Simulation summary

Crystal	Symmetry	Case	Theory	Remark	Result
BN* → B* + N* on Al/Co-terminated CoAl(110)	-	-	harmonic transition-state theory on r2SCAN+rVV10//rev-vdW-DF2	the same calculation in rev-vdW-DF2 missed its lab check on barriers; the slab's lower magnetic state isn't used	200 °C forward rate constant, log10(k/s⁻¹) -2.0; 300 °C forward rate constant, log10(k/s⁻¹) 0.7; 400 °C forward rate constant, log10(k/s⁻¹) 2.5; log₁₀(k_−1/s⁻¹), reverse step, per site with θ = 1 for each reacting adsorbate, T = 300 °C 0.6
gas-phase dissociation ZrMeCl3 → ZrCl3 + CH3	-	-	PBE0-D3(BJ)//ωB97X-D3(BJ)	not checked against measurements	bond strength (BDE, 0 K) 2.95 eV
non-crystalline InGaZnO4	-	O atom (bonded to 3 In and 1 Zn; 3.41 Å from the defect) at interstitial H (charge -1; as a hydroxyl; nearest metals Zn at 2.6 Å, Zn at 2.7 Å, In at 2.7 Å, Ga at 3.1 Å and Ga at 3.3 Å)	r²SCAN	not checked against measurements; a learned potential made the glass; metals trap two of the electrons, and in HSE06 such forms are almost never as stable as charge +1; includes a lasting rearrangement of the glass; without the cell's charged background, about 0.2 eV higher per unit of positive charge; with the core hole its sign may differ	ΔEB(O 1s, initial state) with respect to the pristine-film O average -0.15 eV; initial-state O 1s core-level binding energy shift relative to the same atom in the defect-free structure 0.17 eV
single gas-phase pair of neutral Li and K atoms	-	lowest electronic state found, relative to the separate atoms	scalar-relativistic MP2	not checked against measurements	pair interaction energy at an interatomic distance of 0.6 Å 117.9 eV; pair interaction energy at an interatomic distance of 0.7 Å 79.28 eV; pair interaction energy at an interatomic distance of 0.8 Å 55.30 eV; pair interaction energy at an interatomic distance of 0.9 Å 38.55 eV; pair interaction energy at an interatomic distance of 1 Å 26.60 eV; pair interaction energy at an interatomic distance of 1.1 Å 18.27 eV
a-Al2O3 slab with 7.2 surface OH per nm²	-	reaction [C5HF6O2]* + Mo(CO)6 → [C5HF6O2]Mo(CO)5* + CO at a full inhibitor layer of hexafluoroacetylacetone (enol) (bound by Hhfac + OH* → C5HO2F6* + H2O; 2.7 per nm²), 1.11 nm² cell, gas at 10 Pa	transition-state theory on HSE06-D3(BJ)//r2SCAN+rVV10	not checked against measurements; from a constrained structure, not a true saddle; one patch of a glass that a learned potential made; the slab has a lower form; with estimated vibrations	kB T² d ln k/dT for the reaction from the adsorbed state at 250 °C 2.00 eV; log10(k/s⁻¹) from the adsorbed state at 250 °C -7.0; log10 of the rate constant of the reverse reaction in s⁻¹ at 250 °C 7.2; log10 of the reaction probability per surface collision at 250 °C -20.3
hafnium zirconate (HfZrO4)	P21	copper-on-zirconium substitution (CuZr), an ordered alloy	r2SCAN with HSE06 band edges	the carriers may be the host's own; a charge may not be stable; a further charge may be stable; this method missed its lab check	highest thermodynamically stable charge state 3 e
amorphous In-Ga-Zn oxide (In:Ga:Zn = 4:2:3)	-	O atom (bonded to 2 In and 2 Ga; 3.22 Å from the defect) at an O vacancy (charge 0; the missing O was bonded to 2 In and 1 Ga; nearest metals Ga at 1.4 Å, In at 1.8 Å, In at 2.3 Å, Zn at 2.7 Å and Zn at 3.4 Å)	r²SCAN	such values missed their lab check; a learned potential made the glass	¹⁷O C_Q 4.37 MHz; asymmetry parameter η of the electric field gradient tensor 0.64
silicon dangling bond with two N neighbors and one O neighbor, near the interface between Si(001) and Si4O5N2	-	1.9 Å into the amorphous Si4O5N2 from interface 1, total charge 0, reaction: Si-H + NH3 → Si-NH2 + H2	HISS	one path at one site in one model; an end point may not be fully relaxed; the path dips below its start; not checked against measurements	EIS − [E(neutral passivated site) + E(NH3, gas)] -0.08 eV
reaction TiCl4(g) + 2 SiHCl3(g) + 4 H2(g) → TiSi2(s) + 10 HCl(g)	-	-	rev-vdW-DF2	this method missed its lab check, putting depositions too far uphill	ΔE_rxn (electronic) 7.56 eV; ΔrG at 200 °C, pi = 1 bar for every gas 5.54 eV; ΔrG at 300 °C, pi = 1 bar for every gas 5.13 eV; ΔrG at 400 °C, pi = 1 bar for every gas 4.71 eV
bare Ru(0001)	-	reaction Si(nPr)(OMe)3 → C6H15O3Si* + H* (by C-H scission; Si(nPr)(OMe)3 = trimethoxy(propyl)silane), 1.01 nm² cell	r2SCAN+rVV10	-	transition-state Bader charge of the reacting Ru atom 0.04 e; transition-state Bader charge of the reacting C atom -0.97 e; transition-state Bader charge of the reacting H atom -0.04 e
the gas-phase dissociation ReF5⁺ → ReF4⁺ + F	-	-	ωB97M-V//ωB97X-D3(BJ)	not checked against measurements	dissociation energy at 0 K 3.43 eV
the aqueous cleavage of the Ge-N bond of Ge(OH)3-NH2 (a cluster model of the oxidised surface of a nitride of Ge) by HF	-	3 further explicit waters, etchant at 1 mol/L, associative path	r2SCAN-D4/SMD//B3LYP-D4	this method missed its lab check; a structure keeps a stray imaginary mode	overall free-energy barrier ΔG‡ (25 °C, largest climb from the reactants or any earlier minimum) 37.2 kJ/mol; log10 k (Eyring, per bond, k in s⁻¹, 25 °C, 1 M etchant) 6.3